compound	symmetry	system	method	remark	result
TaC	Fm-3m	W on Ta's site	DFT-r2SCAN	not checked against measurements	solution energy of W relative to bulk W and bulk Ta 1.94 eV
uncovered In0.5Ga0.5As (110) crystal face	-	etch step HF(g) → F (on 1 In) + H (on 1 As) (HF splitting its H-F bond, starting over In and As), supercell cross-section 1.46 nm²	transition-state theory on rev-vdW-DF2//r²SCAN+rVV10	not checked against measurements; the alloy is an ordered stand-in	common logarithm of the rate in s⁻¹ per empty site for crossing the barrier from the gas at 1 Torr and 600 °C 4.7; log base 10 of the per-second reaction rate constant of the adsorbed species at 25 °C 9.0; log base 10 of the per-second reaction rate constant of the adsorbed species at 250 °C 10.4; log base 10 of the per-second reaction rate constant of the adsorbed species at 600 °C 11.2